Calculated properties

With r2SCAN on HSE06 geometries, we obtain for the Au interstitial in wurtzite gallium mononitride (charge +2, spin 1/2, about Cs symmetry, nucleus: Ga with 4 N at 1.94 to 1.96 Å, 3.24 Å from the atom with the most spin) (remark: the isotropic part lacks core polarization; in a test radical the isotropic part was over 25% off the all-electron value) an isotropic hf interaction constant a of ⁶⁹Ga of -6.85 MHz and a Ga-69 dipolar hyperfine constant A_dip (A∥ = A_iso + 2A_dip) of 0.44 MHz. Calculations on interstitial H near the interface of non-crystalline SiO2 on β-Ga2O3(-201) (1.6 Å into the amorphous SiO2 from interface 2, bonded to 1 O at charge +1, bonded to 1 Ga at charge -1) with HSE06 (remark: one site in one model; its depth differs with its charge) yield a net spin moment of the cell at charge +1 of 0.00 μB, a d_min of the H atom (bond to O, q = +1) of 0.962 angstrom and an intrinsic atomic orbital (IAO) partial charge of H in charge state +1 of 0.42 e. Calculations on the H interstitial neighboring the H interstitial in polar orthorhombic hafnium(IV) oxide in Pca21 (charge -2, C1 symmetry, local vibrational mode: the 3rd highest of 6) with r2SCAN yield an isotope shift of the harmonic frequency on replacing both H atoms of the defect with D of -391.7 1/cm and a harmonic H/D frequency ratio with both H atoms of the defect replaced by D of 1.389. Calculations on the reaction Al(CH3CH(CH2)CH3)(dmap)* → Al(dmap)* + CH3CH(CH2)CH3* on Al-terminated Ni2Al3(10-11) (dmap: 1-dimethylamino-2-propoxide) with rev-vdW-DF2 (remark: this method missed its lab check) yield a forward barrier Ea,fwd, referenced to the adsorbed reactant of 1.02 eV. With PBEsol + Kubo-Greenwood, we obtain for randomly placed Ti atoms on Mo sites in Mo in Im-3m (6.0 per 100 lattice sites, atoms at rest, averaged over directions) a residual electrical resistivity of 4.8 μΩ·cm and a residual resistivity per unit defect concentration of 0.80 μΩ cm per % of sites. Calculations on Me-amd* + SiCl* formation from SiClN(C(CH3)(NCH3))(CH3)* on (110)-oriented, Co/Si-terminated CoSi2 (Me-amd: N,N'-dimethylacetamidinate) with harmonic transition-state theory on optB88-vdW//rev-vdW-DF2 (remark: the same calculation in rev-vdW-DF2 missed its lab check on barriers) yield a log10(k1/s⁻¹), forward step, T = 200 °C of 7.8, a log10(k1/s⁻¹), forward step, T = 300 °C of 8.7, a log10(k1/s⁻¹), forward step, T = 400 °C of 9.4 and a lg(k_rev/s⁻¹) at 300 °C, site-normalised, unit coverages of 4.5. With HSE06, we obtain for Be on Al's site next to Be on Al's site in wurtzite AlN in P63mc (charge -1, spin 1/2, about Cs symmetry, nucleus: N with 1 Be at 1.73 Å and 3 Al at 1.88 to 1.90 Å, 3.29 Å from the atom with the most spin, mean of 2 alike) an isotropic hyperfine parameter A_iso of ¹⁴N of 2.11 MHz, a ¹⁴N anisotropic hyperfine constant b (A∥ = a + 2b) of 1.10 MHz, a CQ(¹⁴N) of -0.36 MHz, an EFG asymmetry (Vxx − Vyy)/Vzz of 0.77, an atomic spin population (Voronoi partitioning) of 0.018 electrons and a s-projected spin magnetization within the atom's PAW sphere of 0.001 electrons. With HSE06-D3(BJ)//r2SCAN+rVV10, we obtain for the reaction O-Pd(acac)* + N2H4 → O-Pd(NHNH2)* + Hacac (co-reactant's ligand exchange; following O-H* + Pd(acac)2 → O-Pd(acac)* + Hacac; the grafted Pd is bonded to one O and one OH of the surface) on low-cristobalite SiO2(101) carrying 4.9 single (Q³) SiOH groups per 100 Å² (1.63 nm² cell) (remark: not checked against measurements; its electronic state is in doubt) an E_rxn (non-interacting reactants to non-interacting products) of 1.06 eV and a ΔE_des (gaseous product) of 1.17 eV. Calculations on N adlayer on the Ir(100) surface (1.19 nm² cell) with harmonic free energies on RPBE//rev-vdW-DF2 (remark: rough, and ignores reactions) yield an equilibrium adlayer density at 200 °C in 10 Pa N2 of 0.0 per nm², an equilibrium adlayer density at 300 °C in 10 Pa N2 of 0.0 per nm² and an equilibrium adlayer density at 400 °C in 10 Pa N2 of 0.0 per nm². With PBEsol ΔSCF on HSE06 geometries, we obtain for an O atom (bonded to 2 Al at 1.76 Å and 1 Ga at 2.27 Å; 2.1 Å from the defect's centre; 0.9 Å into the amorphous Al2O3 from the interface) at an O vacancy (charge +2; 1.0 Å into the amorphous Al2O3 from the interface) in a stack of amorphous-Al2O3/β-Ga2O3(-201) stack (remark: atoms' shifts narrowly missed their lab check; one small model of the interface; the glass has partly ordered; includes this model's interface dipole) a core-level O 1s binding-energy shift relative to the mean line inside the β-Ga2O3 without the defect of 0.54 eV, an initial-state part of the O 1s shift (relative to the mean line inside the β-Ga2O3 without the defect) of 0.02 eV and a final-state (screening) part of the O 1s shift (relative to the mean line inside the β-Ga2O3 without the defect) of 0.52 eV. Calculations on the gas-phase addition of Si2H6 to Nb((CH3)3CN)(N(CH3)2)3 to give Nb(SiH3NC(CH3)3)(N(CH3)2)3(SiH3) (with Si2H6 as the second reactant) with transition-state theory with Eckart tunneling on r2SCAN-D4//ωB97X-D3(BJ) (remark: not checked against measurements; may be far slower at low pressure) yield a log10 of the high-pressure-limit rate constant (cm³ molecule⁻¹ s⁻¹) at 100 °C of -27.2, a log10 of the high-pressure-limit rate constant (cm³ molecule⁻¹ s⁻¹) at 200 °C of -24.8, a log10 of the high-pressure-limit rate constant (cm³ molecule⁻¹ s⁻¹) at 300 °C of -23.3 and a log10 of the high-pressure-limit rate constant (cm³ molecule⁻¹ s⁻¹) at 400 °C of -22.1. Calculations on a surface N atom (bonded to 5 Ti, and to C of the adsorbate; level with the adsorbate-free surface's top heavy atom) beside intact adsorbed CH2 on bare TiN(100) (coverage 0.86 per nm²) with r2SCAN on r2SCAN+rVV10 geometries yield a net Bader charge of the nitrogen atom in the ground state of -1.61 e and a Q_Bader of N (final state, incl. core-hole charge) of -1.39 e. With harmonic transition-state theory on optB88-vdW//rev-vdW-DF2, we obtain for the reaction Rh(EtCp)(cod)* → Rh(cyclo[CCH2CH2CHCHCH2CH2CH])(EtCp)* + H* on Rh(100) (cod: 1,5-cyclooctadiene) (remark: the same calculation in rev-vdW-DF2 missed its lab check on barriers; an adsorbed state has a lower form, perhaps behind a barrier; the path may rise further; only an estimate, as no saddle converged; further bonds break past the saddle) a log10(k1/s⁻¹), forward step, T = 200 °C of 11.1, a log10(k1/s⁻¹), forward step, T = 300 °C of 11.3 and a log10(k1/s⁻¹), forward step, T = 400 °C of 11.5. With r2SCAN, we obtain for Al in place of Si at the CSL interface of tetragonal MoSi2(110) with β-Si3N4(0001) (one solute atom per 0.53 nm², matched at 3:1 surface cells, rotated by 29.9°, Si3N4 strained by 3.1% and 2.8%) (remark: this method missed its lab check; an idealized interface, with no sites tried inside the Si3N4; the fracture surfaces are metastable) a change in Griffith work of interfacial separation per solute atom (Rice-Wang, negative if embrittling), solute on the MoSi2 fracture surface of -0.13 eV and a change in ideal work of separation per unit area on solute segregation, solute remaining on the MoSi2 surface of -0.04 J/m^2. With rev-vdW-DF2, we obtain for the reaction W(CH3)6* → W(CH2)(CH3)5* + H* on Si-terminated tetragonal WSi2(112) precovered with 14.5 Si per nm² (1.24 nm² cell) (remark: this method missed its lab check on clean surfaces' barriers; the search may have missed a lower arrangement of the layer; a lower path, on which other bonds change too, may exist; the barrier may be too low, as DFT didn't follow the whole path) an ETS relative to the gas-phase reactant of 1.31 eV. With r2SCAN with a full core hole, we obtain for an O atom (neighbours Zn at 1.96 Å (which has 4 O), In at 2.13 Å (5 O), In at 2.17 Å (6 O), In at 2.22 Å (5 O)) in amorphous In-Ga-Zn oxide (In:Ga:Zn = 5:1:6) (defect-free, quenched sample 7, 1 eV broadening, energy scale calibrated to ZnO's measured peak) (remark: such values missed their lab check; a learned potential made the glass) a photon energy at which the O K-edge absorption cross section first reaches 0.25 Mb of 531.79 eV, a center of gravity of the O K-edge absorption from 528 to 548 eV of 538.46 eV, an O K-edge XANES peak energy (peak 1 of 4) of 533.7 eV, a photon energy of O K-edge absorption peak 2 of 4 of 537.5 eV, an O K-edge XAS peak energy E_peak (3rd of 4) of 540.5 eV and an O K-edge XAS peak position (4th of 4 peaks) of 543.1 eV. Calculations on an H atom (neighbours In at 1.70 Å (which has 4 O), In at 2.03 Å (4 O); nearest O at 2.30 and 2.52 Å) at an O vacancy with one H 2.3 Å away (charge -1; as H on metal; the missing O was bonded to 4 In; the metals nearest to the vacant site are Ga at 1.6 Å, In at 2.2 Å, In at 2.3 Å, In at 2.6 Å and In at 3.7 Å) in non-crystalline In-Ga oxide of metal composition In:Ga = 3:1 with HSE06 on r2SCAN geometries (remark: such values missed their lab check, which had only other elements; a learned potential made the glass; it may ionize in a larger cell; metals trap two of the electrons, and in HSE06 such forms are almost never as stable as charge +1) yield a ²H QCC (C_Q) of 0.085 MHz and an electric-field-gradient (EFG) asymmetry η of 0.15. Calculations on atomic Ir adsorbed on Al/Ir-terminated IrAl(110) precovered with 5.9 AlCl per nm² (1.02 nm² cell) with rev-vdW-DF2 (remark: an adsorbed state may be short-lived) yield a shortest interfacial Ir–Al bond, adsorbate Ir to surface Al of 2.49 angstrom and a shortest Ir-Ir bond length at the adsorbate/surface interface of 2.88 angstrom. With ωB97M-V//ωB97X-D3(BJ), we obtain for the gas-phase dissociative electron attachment e⁻ + Co(iPr-amd)2 → Co(iPr-amd) + iPr-amd⁻ (iPr-amd: N,N'-diisopropylacetamidinato) (remark: not checked against measurements) a thermochemical threshold at 0 K of 2.36 eV. With PBEsol, we obtain for a random distribution of Mo on the Sc sublattice of scandium trialuminide (Al3Sc) in Pm-3m (2.9 per 100 lattice sites, or 12% of the Sc sites) a ρ of 3.29 g/cc and a relative volume difference from the pristine crystal with the same number of sites (uncertain by 0.5 percentage points or more) of -1.9 %. With r2SCAN, we obtain for a Co-for-Si substitution in 3C-carborundum (net spin 0 μB at charge +1 and 1 μB at charge 0) a ΔQ in the one-dimensional configuration coordinate diagram (+1/0) of 0.74 amu^½ Å and a maximum ionic displacement between the +1 and 0 charge states of 0.08 angstrom. With r2SCAN, we obtain for a Zn atom (bonded to 4 O; 3.82 Å from the defect) at an O vacancy with one H 4.2 Å away (charge -1; as H on metal; the missing O was bonded to 1 Ga and 3 Zn; the metals nearest to the vacant site are Zn at 1.4 Å, Zn at 1.4 Å, Zn at 1.6 Å, Zn at 3.4 Å and Zn at 3.4 Å) in amorphous In-Ga-Zn-O (In:Ga:Zn = 1:3:6) (remark: not checked against measurements; a learned potential made the glass; metals trap two of the electrons, and in HSE06 such forms are almost never as stable as charge +1; without the cell's charged background, about 0.2 eV higher per unit of positive charge; with the core hole its sign may differ) an initial-state Zn 1s core-level binding energy shift relative to the Zn average in the defect-free film of -0.08 eV and a defect-induced initial-state shift in the Zn 1s binding energy of the same atom of -0.01 eV. Calculations on a substitutional Zn impurity neighboring the Ni interstitial in c-elemental silicon (charge 0, spin 1, about C3v symmetry, nucleus: Ni with 1 Zn at 2.30 Å and 6 Si at 2.48 to 2.59 Å, part of the defect and with the most spin) with PBEsol on HSE06 geometries (remark: the ground state is unsure) yield an atomic spin population (Voronoi partitioning) of 0.464 electrons. Calculations on a Be-for-Ga substitution neighboring an O-for-As substitution in zinc-blende gallium monoarsenide in F-43m (in its lowest form at each charge) with HSE06 yield a formation energy change ΔE_form of the defect in charge state 0 for a -1.5% hydrostatic change in cell volume of -178 meV, a formation energy change ΔE_form of the defect in charge state 0 for a +1.5% hydrostatic change in cell volume of 167 meV, a formation energy relative to the unstrained crystal at -2% biaxial strain in the (001) plane, most stable orientation, defect charge 0 of -295 meV, a formation energy relative to the unstrained crystal at +2% biaxial strain in the (001) plane, most stable orientation, defect charge 0 of 237 meV, a change in defect formation energy at -1% strain under uniaxial stress along [110] for charge state 0, most favorable orientation of -113 meV and a change in defect formation energy at +1% strain under uniaxial stress along [110] for charge state 0, most favorable orientation of 15 meV.